rev-vdW-DF2 gives Fe substituting for Mo (next to 6 Se) in WMoSe3Te (space group P3m1) (1 in 6) a lattice constant a of 3.362 Å, a lattice constant c of 26.48 Å, a mean distance from the doped site to its 6 nearest neighbours of 2.451 Å and a change in volume per atom of -0.371 %.
LDA predicts that SnPbSi3Ge5 (space group Cm) has an energy of mixing from Sn2Si3Ge5 and Pb2Si3Ge5 in the Imm2 structure of 0.497 meV/atom.
PBEsol predicts that Si on a lattice site in lonsdaleite germanium (1-in-36 replacement) has a substitution energy of 0.08 eV.
PBE predicts that a cristobalite silica(001) slab (space group P41212, #92) (film thickness 5.2 Å) has an ionization potential of 7.65 eV. When SiO2 (amorphous) is measured, the ionisation energy is 9.4 eV.
PET-OMat-S+D3(BJ) (machine-learned potential) predicts that In2Ga2ScAlN6 (space group P1, #1) has a volume of 13.0 Å³ per atom.
PET-OMat-S (machine-learned potential) gives a freestanding sheet of CdTiCl6 a formation energy of -1.56 eV per atom.
r2SCAN predicts that Y on the Ba site (site 2 of 2) in Ba3P4 (space group Cc, #9) (1-in-12 replacement) has a lattice constant a of 6.054 Å, a lattice constant b of 18.20 Å, a lattice constant c of 8.075 Å, a mean distance from the doped site to its 8 nearest neighbours of 3.096 Å and a change in volume per atom of -2.968 %.
PBE gives a neutral missing Bi atom in bismuth oxyselenide (Bi2O2Se) (space group I4/mmm, #139) (supercell size: 25 atoms, reference: pure elements) a formation energy of 3.97 eV.
PBE gives a slab model of the (111) surface of titanium hydride (TiH2) (thickness ~8 Å, Cl replacing the outermost H atoms) a density of states within about 0.2 eV of the Fermi level of 0.426 states/eV per atom.
PBEsol predicts that a TaW2(001) slab (space group Fmmm, #69) (film thickness 6.7 Å) has a density of states within about 0.2 eV of the Fermi level of 0.883 states/eV per atom.
SevenNet-l3i5 (machine-learned potential) predicts that a monoclinic cobalt monogermanide(010) slab (film thickness 9.3 Å) has a surface energy of 1.38 J/m².
revPBE gives InAg (space group P4/mmm, #123) (remark: doubtful: it includes the strain energy of another functional's geometry) an energy of mixing from In and Ag in the I4/mmm structure of 19.04 meV/atom.